First-principles data

The (11-20) surface of Ti3MoC4 [R-3m] (6.1 Å film) was studied in HSEsol (remark: doubtful: it includes the strain energy of another functional's geometry), where its surface energy γ equals 3.75 J m-2.

The (100) surface of V5Ru2 [C2/m, monoclinic] (film 9.3 angstroms in thickness) was studied in HSE (remark: doubtful: it includes the strain energy of another functional's geometry), where its surface energy γ equals 3.49 J m-2.

Within r²SCAN, the (001) surface of Ba3Au4Cu2 [C2/m, monoclinic] (film 8.7 angstroms in thickness) is found to have a surface energy γ of 0.52 J m-2.

Within GGA-PBEsol, the (010) surface of InGaAsSb [Cm] (4.3 Å film) is found to have a surface energy γ of 0.41 J m-2.

The (11-20) surface of TiVMo2N4 [P-6m2, hexagonal] (film 5.6 angstroms in thickness) was studied in GGA-PBEsol, where its surface energy γ equals 2.86 J m-2.

The (110) surface of V5Cr3 [P4/mmm, tetragonal] (film 6.1 angstroms in thickness) was studied in GGA-PBEsol, where its surface energy γ equals 3.12 J m-2.

The (101) surface of ScW [P4/nmm, tetragonal] (film 11.8 angstroms in thickness) was studied in HSE (remark: doubtful: it includes the strain energy of another functional's geometry), where its surface energy γ equals 2.18 J m-2.

Within r²SCAN, the (110) surface of YRhSb [F-43m, cubic] (film 4.6 angstroms in thickness) is found to have a surface energy γ of 1.08 J m-2.

Within r²SCAN, the (101) surface of Nb8Au [I4/mmm] (6.4 Å film) is found to have a surface energy γ of 2.49 J m-2.

Within GGA-PBEsol, the (110) surface of Ce2AuP2O [C2/m, monoclinic] (film 3.9 angstroms in thickness) is found to have a surface energy γ of 1.07 J m-2.

The (110) surface of ordered Hf0.25Zr0.75N [P4/mmm, tetragonal] (film 6.8 angstroms in thickness) was studied in HSE (remark: doubtful: it includes the strain energy of another functional's geometry), where its surface energy γ equals 1.51 J m-2.

Within GGA-PBEsol, the (100) surface of Mn2Pt5Zn [Pbam, orthorhombic] (film 5.4 angstroms in thickness) is found to have a surface energy γ of 2.29 J m-2.

The (001) surface of LaAu6 [C2/c, monoclinic] (film 8.9 angstroms in thickness) was studied in r2SCAN+SOC (remark: doubtful: it includes the strain energy of another functional's geometry), where its surface energy γ equals 0.97 J m-2.

The (10-10) surface of YCu3Ga2 [P63/mmc, hexagonal] (film 10.6 angstroms in thickness) was studied in GGA-PBEsol, where its surface energy γ equals 1.70 J m-2.

The (010) surface of Ta11W [Cmmm, orthorhombic] (film 20.8 angstroms in thickness) was studied in EAM (force field), where its surface energy γ equals 1.98 J m-2.

The (100) surface of La5Ir2Zn5 [C2/m] (17.2 Å film) was studied in BLYP (remark: doubtful: it includes the strain energy of another functional's geometry), where its surface energy γ equals 0.87 J m-2.

The (100) surface of V4Pd [Fmmm, orthorhombic] (film 10.7 angstroms in thickness) was studied in MEAM (force field), where its surface energy γ equals 2.46 J m-2.

Within GGA-PBEsol, the (010) surface of ordered Cd0.4Zn0.6S [Cm, monoclinic] (film 7.8 angstroms in thickness) is found to have a surface energy γ of 0.45 J m-2.

Within GGA-PBEsol, the (11-20) surface of Rb2LiIrH6 [P-3m1] (11.8 Å film) is found to have a surface energy γ of 0.32 J m-2.

The (110) surface of AuSn4Sb3 [Pmn21, orthorhombic] (film 12.0 angstroms in thickness) was studied in r²SCAN, where its surface energy γ equals 0.39 J m-2.

Within GGA-PBEsol, the (100) surface of Ag8Al [I4/mmm, tetragonal] (film 12.8 angstroms in thickness) is found to have a surface energy γ of 1.18 J m-2.

Within r2SCAN+D3(BJ)-ATM+SOC, the (101) surface of HfTa4Nb5 [P4/mmm, tetragonal] (film 12.9 angstroms in thickness) (remark: doubtful: it includes the strain energy of another functional's geometry) is found to have a surface energy γ of 2.67 J m-2.

Within GGA-PBEsol, the (101) surface of Ca4SnP [P4/mmm] (8.2 Å film) is found to have a surface energy γ of 0.52 J m-2.

Within GGA-PBEsol, the (110) surface of Pd4AgO8 [C2/m, monoclinic] (film 10.4 angstroms in thickness) is found to have a surface energy γ of 0.95 J m-2.

Within PET-OMAD-S (machine-learned potential), the (010) surface of Nb3B4 [Immm, orthorhombic] (film 4.9 angstroms in thickness) is found to have a surface energy γ of 3.58 J m-2.

The (11-20) surface of CdHg2Zn2Se5 [R3m, rhombohedral] (film 6.3 angstroms in thickness) was studied in HSE, where its surface energy γ equals 0.25 J m-2.

The (010) surface of SrS3 [Aea2, orthorhombic] (film 8.1 angstroms in thickness) was studied in HSE, where its surface energy γ equals 0.25 J m-2.

Within WC, the (110) surface of Hf5Zn3 [P4/mmm, tetragonal] (film 11.3 angstroms in thickness) (remark: doubtful: it includes the strain energy of another functional's geometry) is found to have a surface energy γ of 2.22 J m-2.

Within GGA-PBEsol, the (110) surface of MnP-type VS (film 5.5 angstroms in thickness) is found to have a surface energy γ of 1.41 J m-2.

Within GGA-PBEsol, the (100) surface of SmFeO3 [Pnma, orthorhombic] (film 10.6 angstroms in thickness) (remark: doubtful) is found to have a surface energy γ of 1.02 J m-2.

The (110) surface of HfRu2Ge [Fm-3m, cubic] (film 8.8 angstroms in thickness) was studied in r²SCAN, where its surface energy γ equals 2.22 J m-2.

Within PET-OMAD-S (machine-learned potential), the (110) surface of Y2Pt2In3 [C2/m, monoclinic] (film 11.9 angstroms in thickness) is found to have a surface energy γ of 1.24 J m-2.